Computed values

Within r2SCAN+rVV10, LaPtAs (#194) is found to have a DOS near EF (about ±0.4 eV) of 0.306 states/eV per atom.
Within r2SCANh, Ga6AlP3As4 (#44) is found to have a calculated widest band gap in the vicinity of the Fermi level of 2.111 eV and a calculated energy of the lowest unoccupied state relative to the highest occupied state of 2.111 eV.
A neutral Ta vacancy in Ta2WCo9 (P4/mmm) (48-atom cell) was studied in r2SCAN+rVV10 (remark: doubtful: the cells may be in different spin or electronic states, so their differences needn't come from the stated change), where its DOS near EF (about ±0.4 eV) equals 0.596 states/eV per atom and its total spin magnetic moment of the cell equals 23.11 μ_B.
Within r²SCAN, Cd at the In position in CaLaZnIn (#216) (site fraction 1/8) is found to have a substitution energy E_sub of 0.5 eV.
Within PBEsol, the (100) surface of Ni2CuAl (#139) (slab thickness = 9.3 Å) is found to have a DOS near EF (about ±0.2 eV) of 0.436 states/eV per atom.
MnCu2Ga (Fm-3m) was studied in SevenNet-0 (machine-learned potential), where its volume per atom equals 13 Å^3/atom.
A neutral vacant Pd site (site 1 of 5) in ZrPd14In (#123) (relative to the pure elements, supercell of 32 atoms) was studied in MS-PBEl (remark: doubtful: it includes the strain energy of another functional's geometry), where its E_f equals 1.6 eV.
Within r²SCAN, Hf3PtAl3Ge2 (#189) is found to have a formation energy of -0.7 eV atom⁻¹.